Simulation summary

Within ωB97M-V without VV10//ωB97X-D3(BJ), gaseous Al(EtCp)Me (name: (ethylcyclopentadienyl)(methyl)aluminium) (remark: not checked against measurements) is found to have a mean static electronic polarizability of 19.7 Å³.
a 2-atom Mo cluster on monolayer 1T-PtSe2 (lowest flat-lying form) was studied in r2SCAN+rVV10, where its shortest Mo-Mo distance within the cluster equals 2.07 Å, its shortest distance to a surface Se atom equals 2.58 Å, its net Bader charge on the cluster equals 0.79 e, its net Hirshfeld spin moment on the cluster equals 0.7 μB and its adhesion energy against the free cluster frozen in this shape (positive if bound) equals 2.16 eV.
One CH4 molecule in amorphous SiBCN with 8% H (modelled as Si28B24N54C8H10) (at one cell's lowest site, centred 3.06 Å from the nearest atom of the undisturbed glass, closest contact H to B 2.61 Å, at rest) was studied in r2SCAN+rVV10 (remark: the glass is a bond-switching model; bonds of the glass change; for the intact gas, which may also react with the glass; counted from a lower form of the glass), where its harmonic wavenumber of the guest with the glass held still (highest mode) equals 3160 cm-1, its harmonic wavenumber of the guest with the glass held still (2nd highest mode) equals 3130 cm-1, its harmonic wavenumber of the guest with the glass held still (3rd highest mode) equals 3110 cm-1, its harmonic wavenumber of the guest with the glass held still (4th highest mode) equals 3010 cm-1, its harmonic wavenumber of the guest with the glass held still (5th highest mode) equals 1520 cm-1 and its harmonic wavenumber of the guest with the glass held still (6th highest mode) equals 1520 cm-1.
the gas-phase reaction Hf(CH3)2Cp2 + Si(O)(OSiH3)3 → Hf(CH2)(CH3)Cp2 + Si(OH)(OSiH3)3 (second reactant: a molecular model of a non-bridging oxygen, which is an Si-O radical; surface modeled: silica) was studied in r2SCAN-D4//ωB97X-D3(BJ) (remark: not checked against measurements), where its reaction enthalpy at 298 K equals -101.4 kJ/mol.
Within ωB97M-V/C-PCM//B3LYP-D4, the aqueous cleavage of the Si-Si bond of Si(SiH3)(NH2)(OH)-SiH3 (a cluster model of silicon with nitrogen) by water (pure water, 3 explicit water molecules added, via the associative pathway) (remark: this method missed its lab check) is found to have a Gibbs energy of the reactant complex relative to the separated reactants (25 °C) of 17.0 kJ/mol, a Gibbs energy of the first transition state relative to the separated reactants (Si-O forms and 2 H transfers, 25 °C) of 77.3 kJ/mol, a Gibbs energy of the intermediate relative to the separated reactants (adduct, 25 °C) of 7.0 kJ/mol, a Gibbs energy of the second transition state relative to the separated reactants (Si-Si breaks and H transfer, 25 °C) of 49.7 kJ/mol and a Gibbs energy of the product complex relative to the separated reactants (25 °C) of -106.0 kJ/mol.
the reaction CCC* → C2* + C* on Rh(211) was studied in harmonic transition-state theory on r2SCAN+rVV10//rev-vdW-DF2 (remark: the same calculation in rev-vdW-DF2 missed its lab check on barriers; the slab's lower magnetic state isn't used), where its log10 of the forward rate constant in s⁻¹ (200 °C) equals 2.2, its log10 of the forward rate constant in s⁻¹ (300 °C) equals 4.1, its log10 of the forward rate constant in s⁻¹ (400 °C) equals 5.4 and its log10 of the backward rate constant in s⁻¹ (300 °C, per site at unit coverages) equals -6.1.
Within optB88-vdW//rev-vdW-DF2, the surface step from the adsorbed cyclopentadienyl ring to the CHCHCHCHCH adsorbate on cobalt (0001) (remark: not checked against measurements) is found to have a reaction energy (each species adsorbed separately) of 0.36 eV.
Within r2SCAN, cleavage on the (0001) plane of hexagonal Zn (space group P6_3/mmc, #194) (split where the atomic layer spacing is 2.46 Å) (remark: not checked against measurements) is found to have a relaxed work of separation (both faces together, in the 1×1 cell) of 0.709 J/m², a rigid work of separation (both faces together, unrelaxed) of 0.720 J/m², a peak traction (in rigid separation) of 4.10 GPa, an opening at the peak traction of 0.45 Å and a rigid work of separation per broken bond of 0.09 eV.